Calculated properties

1. gaseous BCpMe2, name: (cyclopentadienyl)dimethylborane: ωB97X-D3(BJ) zero-point energy 4.406 eV
2. gaseous GeMe3(NiPr2)⁺, doublet, cation of: (diisopropylamino)trimethylgermane: ωB97X-D3(BJ) zero-point energy 8.379 eV
3. gaseous LaEt2(NH2), name: amidodiethyllanthanum: ωB97X-D3(BJ) zero-point energy 4.038 eV
4. gaseous YH(OiPr)2⁻, doublet, anion of: hydridodiisopropoxoyttrium: ωB97X-D3(BJ) zero-point energy 5.421 eV